At the HSE06 ΔSCF on r²SCAN+rVV10 geometries level, a surface Hf atom (bonded to 6 O, and to N of the adsorbate; 3.2 Å below the adsorbate-free surface's top heavy atom) beside intact adsorbed MeNH2 on amorphous HfO2 surface with OH at an areal density of 6.7 nm⁻² (adsorbate coverage of 0.84 per nm²) (remark: its lab check passed, but had no case like this; one small patch, and a learned potential made the glass; its calibration, in a metal, may not carry over; less sure for a transition metal in a compound) shows a binding energy Eb of the hafnium 4f7/2 level with respect to the vacuum level of the surface without adsorbates (calibrated to one measured line) of 20.72 eV.